Computed values

potassium tetrahydroaluminate in Pnma, orthorhombic / the RPA on a reaction (on r2SCAN's orbitals) / ΔE_RPA for H₂ evolution 0.70 eV per molecule
LaYH₄ in P4/mmm, tetragonal, reaction: release_H2 / the RPA on a reaction (on r2SCAN's orbitals) / ΔE_RPA for H₂ evolution 1.92 eV per molecule
LaRhH₃ in Pm-3m, cubic / the RPA on a reaction (on r2SCAN's orbitals) / ΔE_RPA for H₂ evolution 0.41 eV per molecule
Sr₃CaRu₂H₁₂ in P-4m2, tetragonal, reaction: release_H2 / the RPA on a reaction (on r2SCAN's orbitals) / ΔE_RPA for H₂ evolution 1.85 eV per molecule
CaY₃H₆ in R-3m, rhombohedral, reaction: release_H2 / the RPA on a reaction (on r2SCAN's orbitals) / ΔE_RPA for H₂ evolution 2.09 eV per molecule